Calculations on Mg5SiP2 (P-1) with r2SCAN+rVV10 yield a density ρ of 2.04 g cm⁻³, a decomposition energy ΔEd (compound minus competing phases) of 35 meV atom⁻¹ and an atomisation energy per atom of 3.17 eV/atom. Calculations on GeMo2N4 (#29) (ISPIN = 1) with r²SCAN yield a density ρ of 6.95 g cm⁻³, an atomisation energy per atom of 5.23 eV/atom and a DOS at the Fermi level of 0.308 per eV per atom. Calculations on SrCuS2O6 (#2) with r²SCAN yield a density ρ of 3.37 g cm⁻³, a decomposition energy ΔEd (compound minus competing phases) of 69 meV atom⁻¹ and an atomisation energy per atom of 4.64 eV/atom. Calculations on intermetallic BaSc2Sn3 (#164) with r²SCAN yield a density ρ of 5.37 g cm⁻³, a decomposition energy ΔEd (compound minus competing phases) of 140 meV atom⁻¹, an atomisation energy per atom of 3.92 eV/atom and a DOS at the Fermi level of 0.37 per eV per atom. Calculations on PtSbTe (P213) (no spin) with r2SCAN+rVV10 yield a density ρ of 10.40 g cm⁻³, an atomisation energy per atom of 4.24 eV/atom and a DOS at the Fermi level of 0.427 per eV per atom. With r²SCAN, we obtain for the barium indium nitride Ba3InN3 (#129) a density ρ of 5.16 g cm⁻³, an atomisation energy per atom of 3.84 eV/atom and a DOS at the Fermi level of 0.406 per eV per atom. With r²SCAN, we obtain for the zirconium titanium nitride ZrTi2N3 (#71) a density ρ of 6.08 g cm⁻³, a decomposition energy ΔEd (compound minus competing phases) of 61 meV atom⁻¹, an atomisation energy per atom of 6.79 eV/atom and a DOS at the Fermi level of 0.40 per eV per atom. With r2SCAN+rVV10, we obtain for GeC (Pmma) a density ρ of 4.20 g cm⁻³, a decomposition energy ΔEd (compound minus competing phases) of 59 meV atom⁻¹, an atomisation energy per atom of 5.83 eV/atom and a DOS at the Fermi level of 0.01 per eV per atom. With r²SCAN, we obtain for intermetallic MnCo2Al8 (#65) a density ρ of 3.60 g cm⁻³, a decomposition energy ΔEd (compound minus competing phases) of 176 meV atom⁻¹, an atomisation energy per atom of 3.93 eV/atom and a DOS at the Fermi level of 0.33 per eV per atom. With r2SCAN+rVV10, we obtain for the scandium aluminum niobium telluride ScAlNb2Te6 (#8) a density ρ of 5.96 g cm⁻³, a decomposition energy ΔEd (compound minus competing phases) of 68 meV atom⁻¹ and an atomisation energy per atom of 4.37 eV/atom. With r²SCAN, we obtain for the yttrium cobalt silicide Y4CoSi2 (#147) a density ρ of 4.80 g cm⁻³, a decomposition energy ΔEd (compound minus competing phases) of 32 meV atom⁻¹, an atomisation energy per atom of 4.96 eV/atom and a DOS at the Fermi level of 0.64 per eV per atom. Calculations on the lanthanum zirconium oxide LaZrO2 (#143) with r²SCAN yield a density ρ of 6.45 g cm⁻³, a decomposition energy ΔEd (compound minus competing phases) of 155 meV atom⁻¹, an atomisation energy per atom of 6.72 eV/atom and a DOS at the Fermi level of 0.27 per eV per atom. Calculations on the magnesium arsenide Mg6As (#59) with r²SCAN yield a density ρ of 2.28 g cm⁻³, a decomposition energy ΔEd (compound minus competing phases) of 46 meV atom⁻¹, an atomisation energy per atom of 2.11 eV/atom and a DOS at the Fermi level of 0.31 per eV per atom. With r²SCAN, we obtain for the yttrium cobalt titanium nitride YCo3Ti2N4 (#166) a density ρ of 6.02 g cm⁻³, a decomposition energy ΔEd (compound minus competing phases) of 380 meV atom⁻¹, an atomisation energy per atom of 5.51 eV/atom and a DOS at the Fermi level of 0.44 per eV per atom. When VF3 (R-3c) is measured, the density is 3.363 g/cm³ (hexagonal). With r2SCAN+U, we obtain for the vanadium fluoride VF3 (#167) a density ρ of 3.56 g cm⁻³ and a decomposition energy ΔEd (compound minus competing phases) of -127 meV atom⁻¹. With r²SCAN, we obtain for the zirconium cobalt germanide ZrCo3Ge3 (#11) (ISPIN = 1) a density ρ of 7.76 g cm⁻³, an atomisation energy per atom of 4.64 eV/atom and a DOS at the Fermi level of 0.565 per eV per atom. Calculations on Ca5CAs2 (P21/m) with r²SCAN yield a density ρ of 2.92 g cm⁻³, a decomposition energy ΔEd (compound minus competing phases) of 93 meV atom⁻¹, an atomisation energy per atom of 3.81 eV/atom and a DOS at the Fermi level of 0.11 per eV per atom. With r²SCAN, we obtain for the titanium niobium arsenide TiNbAs (#62) a density ρ of 7.16 g cm⁻³, a decomposition energy ΔEd (compound minus competing phases) of -12 meV atom⁻¹, an atomisation energy per atom of 5.47 eV/atom and a DOS at the Fermi level of 0.49 per eV per atom. With r²SCAN, we obtain for the indium molybdenum nitride InMo3N5 (#123) a density ρ of 6.74 g cm⁻³, a decomposition energy ΔEd (compound minus competing phases) of 318 meV atom⁻¹, an atomisation energy per atom of 4.94 eV/atom and a DOS at the Fermi level of 0.29 per eV per atom. With r²SCAN, we obtain for the zinc gallium nitride Zn3GaN3 (#10) a density ρ of 6.29 g cm⁻³, a decomposition energy ΔEd (compound minus competing phases) of 39 meV atom⁻¹ and an atomisation energy per atom of 3.26 eV/atom. With r²SCAN, we obtain for BaSrMgWO6 (#216) a density ρ of 6.82 g cm⁻³, a decomposition energy ΔEd (compound minus competing phases) of 11 meV atom⁻¹ and an atomisation energy per atom of 6.06 eV/atom. Calculations on TaReOsAl (F-43m) with r²SCAN yield a density ρ of 16.12 g cm⁻³, a decomposition energy ΔEd (compound minus competing phases) of 105 meV atom⁻¹, an atomisation energy per atom of 7.25 eV/atom and a DOS at the Fermi level of 0.57 per eV per atom. With r2SCAN+U+rVV10, we obtain for the cobalt ruthenium fluoride CoRuF6 (#2) a density ρ of 4.74 g cm⁻³ and a decomposition energy ΔEd (compound minus competing phases) of -35 meV atom⁻¹. With r²SCAN, we obtain for the nickel nitride Ni4N (#221) a density ρ of 8.16 g cm⁻³, a decomposition energy ΔEd (compound minus competing phases) of 90 meV atom⁻¹ and a DOS at the Fermi level of 0.89 per eV per atom.